Formula  Symmetry  Method  Result
Fr₂TlCuF₆  Fm-3m  r2SCAN  magnetization M 0.0 μB/atom
ordered Cd₀.₂₅Zn₀.₇₅Te  P-43m  r2SCAN+rVV10  avg. Bader charge (Cd) 0.57 e; avg. Bader charge (Zn) 0.61 e; avg. Bader charge (Te) -0.60 e
CsRb(BF4)2  R-3m  r2SCAN + spin-orbit coupling  valence-band spin splitting 0.00 meV; α (VB spin splitting) 0.00 eV Å; conduction-band spin splitting 0.00 meV; coefficient α of the linear-in-k spin splitting in the conduction band 0.00 eV Å
Na₂NpO₃  C2/m  r2SCAN+U  E_f -2.7 eV/atom
NbCuSn  Pnma  r2SCAN  C_abs/V of a small sphere in water (400–700 nm) 13 μm²/μm³; C_abs/V of a small sphere in water (700–1350 nm) 4.7 μm²/μm³
Y3Ni8Cu  R3m  r2SCAN  plasma frequency ωp 2.74 eV; Fermi velocity vF (rms) 2.48 ×10⁵ m/s; product of resistivity and mean free path 17.7 ×10⁻¹⁶ Ω m²; minimum plasma energy ħω_p 2.59 eV; largest principal plasma frequency 2.81 eV; product of bulk resistivity and mean free path (ρ0λ) along the optimal axis 16.7 ×10⁻¹⁶ Ω m²
Sc₂CuGa₃  P3m1  r2SCAN  E_f -0.6 eV/atom
Ba₃CaLa₂Cu₆O₁₃  Cm  r2SCAN+U  energy above the convex hull 19 meV per atom; density 6.10 g/cm3